spinel cadmium gallate
functional: DFT-PBEsol
volume: 11.5 Å³/atom

Sr3In [Fm-3m]
functional: PET-MAD-S 1.6 (machine-learned potential)
volume: 39.4 Å³/atom

W₃Mn [R3̄m]
functional: DFT (LDA)
volume: 14.3 Å³/atom

Ni2HfTiO6 [R3]
functional: DFT-r2SCAN
volume: 10.6 Å³/atom